Computed values

melt-quenched amorphous As50Te34Ge16 was studied in r²SCAN with HSE06's shift (remark: a learned potential made the glass; this method failed a lab check: Tauc gap, between like materials), where its calculated optical band gap (Tauc) equals 0.641 eV.

Within r²SCAN with HSE06's shift, amorphous Pb43La29Te28 oxide (remark: a learned potential made the glass) is found to have a calculated optical band gap (Tauc) of 3.04 eV and an optical constant n at 633 nm of 2.140.

melt-quenched amorphous Si0.93Al0.07O0.59N0.92 was studied in r²SCAN with HSE06's shift (remark: a learned potential made the glass), where its calculated optical band gap (Tauc) equals 4.83 eV and its optical constant n at 633 nm equals 1.857.

Within r²SCAN with HSE06's shift, amorphous Hf82Al10Zr8 oxide (remark: a learned potential made the glass) is found to have a calculated optical band gap (Tauc) of 5.52 eV and an optical constant n at 633 nm of 2.074.

Within r²SCAN with HSE06's shift, melt-quenched amorphous Se54Sb40S6 (remark: a learned potential made the glass; this method failed a lab check: Tauc gap, between like materials) is found to have a calculated optical band gap (Tauc) of 1.42 eV.

melt-quenched amorphous Al2O3-SiO2-BaO (molar ratio 25:50:25) was studied in r²SCAN with HSE06's shift (remark: a learned potential made the glass), where its calculated optical band gap (Tauc) equals 6.30 eV and its optical constant n at 633 nm equals 1.596.

Within r²SCAN with HSE06's shift, amorphous Ge21Sb20Te59 (remark: a learned potential made the glass; this method failed a lab check: Tauc gap, between like materials) is found to have a calculated optical band gap (Tauc) of 0.633 eV.

amorphous Ti77Hf23 oxide was studied in r²SCAN with HSE06's shift (remark: a learned potential made the glass), where its calculated optical band gap (Tauc) equals 4.11 eV and its optical constant n at 633 nm equals 2.353.

melt-quenched amorphous SiO2-P2O5 (molar ratio 93.6:6.4) was studied in r²SCAN with HSE06's shift (remark: a learned potential made the glass), where its calculated optical band gap (Tauc) equals 7.94 eV and its optical constant n at 633 nm equals 1.493.

amorphous Ge13Sb8Se59Te20 was studied in r²SCAN with HSE06's shift (remark: a learned potential made the glass; this method failed a lab check: Tauc gap, between like materials), where its calculated optical band gap (Tauc) equals 1.24 eV.

melt-quenched amorphous Si0.65Mg0.3B0.05O0.77N0.6 was studied in r²SCAN with HSE06's shift (remark: a learned potential made the glass), where its calculated optical band gap (Tauc) equals 5.00 eV and its optical constant n at 633 nm equals 1.771.

melt-quenched amorphous TiO2-Ta2O5 (molar ratio 91.9:8.1) was studied in r²SCAN with HSE06's shift (remark: a learned potential made the glass), where its calculated optical band gap (Tauc) equals 3.99 eV and its optical constant n at 633 nm equals 2.417.

Within r²SCAN with HSE06's shift, melt-quenched amorphous SiO2-SrO-B2O3 (molar ratio 69.5:25.3:5.3) (remark: a learned potential made the glass) is found to have a calculated optical band gap (Tauc) of 6.59 eV and an optical constant n at 633 nm of 1.558.

amorphous Si39Al36P25 oxide was studied in r²SCAN with HSE06's shift (remark: a learned potential made the glass), where its calculated optical band gap (Tauc) equals 7.02 eV and its optical constant n at 633 nm equals 1.497.

melt-quenched amorphous Ta2O5-TiO2-SiO2 (molar ratio 61.3:22.6:16.1) was studied in r²SCAN with HSE06's shift (remark: a learned potential made the glass), where its calculated optical band gap (Tauc) equals 4.53 eV and its optical constant n at 633 nm equals 2.099.

Within r²SCAN with HSE06's shift, melt-quenched amorphous Se48Sb39Ge13 (remark: a learned potential made the glass; this method failed a lab check: Tauc gap, between like materials) is found to have a calculated optical band gap (Tauc) of 0.851 eV.